Task: estimate the r2SCAN result for the (010) facet of GaSb3O6 [Cc, monoclinic].
Answer: specific surface energy 0.16 J m-2

Task: estimate the r2SCAN result for the (10-14) facet of skutterudite Ge3Ir2Se3.
Answer: specific surface energy 1.16 J m-2

Task: estimate the r2SCAN result for the (01-11) facet of Sn2Pd2Mg [P-3m1, trigonal].
Answer: specific surface energy 0.89 J m-2

Q: What does r2SCAN give for the (110) facet of In2Cu2SeS3 [C2, monoclinic]?
A: The specific surface energy is 0.48 J m-2.

Q: What does r2SCAN give for the (11-26) surface of ZrFe3 [R-3m]?
A: The specific surface energy is 2.39 J m-2.

Task: estimate the r2SCAN result for the (111) facet of Sn3In3La2 [Pmmm, orthorhombic].
Answer: specific surface energy 0.70 J m-2

Task: estimate the r2SCAN result for the (130) facet of BeHg2Te3 [Imm2, orthorhombic].
Answer: specific surface energy 0.23 J m-2

Q: What does r²SCAN+rVV10 give for the (410) facet of ZnSrSb2 [Pnma, orthorhombic]?
A: The specific surface energy is 0.54 J m-2.

Q: What does PBEsol give for the (100) facet of Lu2Ba3O6 [I4/mmm, tetragonal]?
A: The specific surface energy is 0.76 J m-2.

Q: What does r2SCAN give for the (131) facet of CoTmGe2 [Cmcm, orthorhombic] (no spin)?
A: The specific surface energy is 1.15 J m-2.

Q: What does r²SCAN+rVV10 give for the (101) facet of SnCu2Tl2Te4 [Ibam, orthorhombic]?
A: The specific surface energy is 0.35 J m-2.

Task: estimate the r2SCAN result for the (111) surface of BaRh2 [Fd-3m].
Answer: specific surface energy 0.78 J m-2

Task: estimate the r2SCAN result for the (20-1) facet of Zr8C3N4 [C2/m, monoclinic].
Answer: specific surface energy 1.71 J m-2

Task: estimate the r²SCAN+rVV10 result for the (103) facet of Bi2CdBa [I4/mmm, tetragonal].
Answer: specific surface energy 0.58 J m-2

Q: What does r²SCAN+rVV10 give for the (11-23) facet of In2Cd3Se6 [R3, rhombohedral]?
A: The specific surface energy is 0.52 J m-2.

Task: estimate the r2SCAN result for the (100) surface of Ca7Ge3N2 [Cmmm].
Answer: specific surface energy 0.64 J m-2

Q: What does r2SCAN give for the (031) facet of In2CuPd5 [Pbam, orthorhombic]?
A: The specific surface energy is 1.36 J m-2.

Task: estimate the r²SCAN+rVV10 result for the (211) facet of β-AuTi3.
Answer: specific surface energy 2.41 J m-2

Task: estimate the r2SCAN result for the (102) facet of In8IrLi2 [P4/mmm, tetragonal].
Answer: specific surface energy 0.60 J m-2

Q: What does r2SCAN give for the (001) facet of wurtzite-derived Mg2SbN3 (remark: may be polar)?
A: The specific surface energy is 1.68 J m-2.

Q: What does r²SCAN+U give for the (111) facet of nickel niobate (NiNb2O6) [P4_2/mnm, tetragonal]?
A: The specific surface energy is 1.17 J m-2.

Q: What does r2SCAN give for the (01-15) facet of Al3ZnSc4 [R-3m, rhombohedral]?
A: The specific surface energy is 1.54 J m-2.

Q: What does r2SCAN give for the (0001) facet of rhombohedral cadmium titanate?
A: The specific surface energy is 0.85 J m-2.

Task: estimate the r2SCAN result for the (11-20) facet of Sr3CoC3N3 [P6_3/m, hexagonal] (no spin).
Answer: specific surface energy 0.69 J m-2